Computed values

Within vdW-DF-C09, Pt5PdS12 (space group C2/m) (uniaxially strained by +0.8% along [100]) is found to have a computed band-gap energy of 0.59 eV.
Pd4In3 (space group R-3) (+0.75% uniaxial strain along [1-100]) was studied in r2SCAN, where its computed band-gap energy equals 0.00 eV.